Simulation summary

tetragonal La2RuRh3Sb4 (space group P-4m2)
functional: r2SCAN meta-GGA
colour CIELAB (L*): 74
colour CIELAB (a*): 1
colour CIELAB (b*): 8
colour CIELAB (C*): 8

monoclinic Hf2TiNbC4 (space group P2/m)
functional: r2SCAN meta-GGA
colour CIELAB (L*): 71
colour CIELAB (a*): -2
colour CIELAB (b*): -1
colour CIELAB (C*): 2

tetragonal Zn12Sn (space group I4/mmm)
functional: r2SCAN meta-GGA
colour CIELAB (L*): 94
colour CIELAB (a*): 0.00
colour CIELAB (b*): 0.00
colour CIELAB (C*): 0.00

orthorhombic CaCu3Al2 (space group Cmmm)
functional: r2SCAN meta-GGA
colour CIELAB (L*): 79
colour CIELAB (a*): 1
colour CIELAB (b*): 6
colour CIELAB (C*): 6

cubic MgIr7 (space group Fm-3m)
functional: r2SCAN meta-GGA
colour CIELAB (L*): 89
colour CIELAB (a*): 0.00
colour CIELAB (b*): 0.00
colour CIELAB (C*): 0.00

monoclinic TiNb10 (space group C2/m)
functional: r2SCAN meta-GGA
colour CIELAB (L*): 78
colour CIELAB (a*): 2
colour CIELAB (b*): -2
colour CIELAB (C*): 3

tetragonal La4In3Sn (space group I4/mmm)
functional: r2SCAN meta-GGA
colour CIELAB (L*): 81
colour CIELAB (a*): 3
colour CIELAB (b*): 1
colour CIELAB (C*): 3

tetragonal ZrTi2Nb (space group P4/mmm)
functional: r2SCAN meta-GGA
colour CIELAB (L*): 76
colour CIELAB (a*): 2
colour CIELAB (b*): 1
colour CIELAB (C*): 2